First-principles data

manganese grain-boundary diffusion along the CSL Σ5 (210)[001] symmetric tilt boundary in face-centred cubic iridium / PBEsol (remark: the same calculation in r2SCAN missed its lab check) / migration barrier of the Mn_Ir–V_Ir complex in the [001] direction: 1.36 eV / migration barrier of the Mn_Ir–V_Ir complex in the [1-20] direction: 1.76 eV / migration energy of the Mn interstitial or interstitialcy along [001]: 1.49 eV / migration energy of the Mn interstitial or interstitialcy along [1-20]: 2.16 eV